First-principles data

The (11-20) surface of CaZn2Bi2 in P-3m1 (9.1 Å film) was studied in PBEsol+D3(BJ) (remark: doubtful: it includes the strain energy of another functional's geometry), where its surface energy equals 0.79 J/m².

The (001) surface of CoPdNi in C2/m (10.1 Å film) was studied in PBEsol, where its surface energy equals 2.18 J/m².

Within SevenNet-0 (machine-learned potential), hexagonal AuInZr(11-20) surface in P63/mmc, No. 194 (thickness t = 4.8 Å) is found to have a surface energy of 0.85 J/m².

Within PET-MAD-S 1.6 (machine-learned potential), orthorhombic AuTa5(100) surface in Cmmm, No. 65 (thickness t = 3.4 Å) is found to have a surface energy of 2.77 J/m².

Within PBEsol, tetragonal MgSr2Zn(110) surface in P4/mmm, No. 123 (thickness t = 8.2 Å) is found to have a surface energy of 0.58 J/m².

orthorhombic GeO4Si(010) surface in Cmmm, No. 65 (thickness t = 12.3 Å) was studied in HSE06, where its surface energy equals 1.09 J/m².

tetragonal Cu2I4Zn(101) surface in I-42m, No. 121 (thickness t = 21.3 Å) was studied in MS-PBEl (remark: doubtful: it includes the strain energy of another functional's geometry), where its surface energy equals 0.02 J/m².

Within SevenNet-l3i5 (machine-learned potential), trigonal Au6Ca2Sb(10-10) surface in P-3m1, No. 164 (thickness t = 11.0 Å) is found to have a surface energy of 0.63 J/m².

monoclinic CoHf2Sn(010) surface in P21/m, No. 11 (thickness t = 3.6 Å) was studied in HSE06 (remark: doubtful: it includes the strain energy of another functional's geometry), where its surface energy equals 1.70 J/m².

The (001) surface of YRu4Sn6 in I-42m (9.8 Å film) was studied in HSE06 (remark: doubtful: it includes the strain energy of another functional's geometry), where its surface energy equals 1.62 J/m².

hexagonal InLaRh(10-10) surface in P-62m, No. 189 (thickness t = 19.6 Å) was studied in HSE06 (remark: doubtful: it includes the strain energy of another functional's geometry), where its surface energy equals 1.02 J/m².

Within PBEsol, triclinic CuO4W(110) surface in P-1, No. 2 (thickness t = 10.3 Å) (remark: not the ground state) is found to have a surface energy of 0.78 J/m².

Within LDA, the (110) surface of RhPdZnAl in P4mm (4.3 Å film) (remark: doubtful: it includes the strain energy of another functional's geometry) is found to have a surface energy of 1.94 J/m².

tetragonal PdTa(110) surface in P4/mmm, No. 123 (thickness t = 7.9 Å) was studied in AM05 (remark: doubtful: it includes the strain energy of another functional's geometry), where its surface energy equals 2.79 J/m².

The (110) surface of Sc2RuBi in P4/mmm (4.6 Å film) was studied in PBEsol, where its surface energy equals 1.26 J/m².

Within optPBE-vdW, tetragonal Ag3AsS4(100) surface in I-42m, No. 121 (thickness t = 5.6 Å) (remark: doubtful: it includes the strain energy of another functional's geometry) is found to have a surface energy of 0.42 J/m².

Within r2SCAN, the (110) surface of TaPt2 in Immm (11.4 Å film) is found to have a surface energy of 1.90 J/m².

Within MS0, tetragonal Al2AsBi(110) surface in I-42d, No. 122 (thickness t = 10.6 Å) (remark: doubtful: it includes the strain energy of another functional's geometry) is found to have a surface energy of 0.66 J/m².

Within r2SCAN, the (0001) surface of NiCu2 in P-3m1 (12.2 Å film) is found to have a surface energy of 1.67 J/m².

Within LDA+U, monoclinic Al2O7V2(001) surface in C2/c, No. 15 (thickness t = 9.7 Å) (remark: doubtful: it includes the strain energy of another functional's geometry) is found to have a surface energy of 1.16 J/m².

monoclinic CdPb2SeTe2(100) surface in C2/m, No. 12 (thickness t = 13.0 Å) was studied in PBEsol, where its surface energy equals 0.36 J/m².

Within PET-MAD-S 1.6 (machine-learned potential), α-B2CU(001) surface (thickness t = 8.1 Å) is found to have a surface energy of 2.98 J/m².

Within SevenNet-l3i5 (machine-learned potential), tetragonal BaCrS2(100) surface in P4/nmm, No. 129 (thickness t = 4.5 Å) is found to have a surface energy of 0.41 J/m².

rhombohedral Ni2Ti2Zn3(10-11) surface in R-3m, No. 166 (thickness t = 10.7 Å) was studied in vdW-DF2 (remark: doubtful: it includes the strain energy of another functional's geometry), where its surface energy equals 1.48 J/m².